Calculated properties

| formula | space group | system | method | energy of the first peak relative to the first inflection point [eV] |
|---|---|---|---|---|
| NaCuO2 | #12 | element: O, hole: whole | DFT (r2SCAN) | 0.5 |
| Hf2ON | #166 | element: N, hole: whole | DFT (r2SCAN) | 1.7 |
| Ni2SiO4 | Fd-3m | - | DFT (r2SCAN) | 0.4 |
| CuNbO3F | #2 | element: O, hole: whole | DFT (r2SCAN) | 1.7 |
| Ba2GdCu3O6 | P4/mmm | - | DFT (r2SCAN) | 1.2 |